PBE run on intermetallic Y6Co2Ga in #71 finished: formation energy = -0.3 eV per atom
optB88-vdW run on MoSeTe, sheet (remark: doubtful: it includes the strain energy of another functional's geometry) finished: formation energy = -0.1 eV per atom